With r2SCAN+D4, we obtain for cubic Zn2Si [Fm-3m] (-1% (001) biaxial strain) a volume of 16 Å^3/atom.
With LAK, we obtain for trigonal SrBiAsO6 [P312] a volume of 14 Å^3/atom.
With rev-vdW-DF2, we obtain for tetragonal SrRu2SiP [I4mm] a volume of 18 Å^3/atom.
With PBEsol, we obtain for orthorhombic Sc2HfO5 [Cmcm] a volume of 13 Å^3/atom.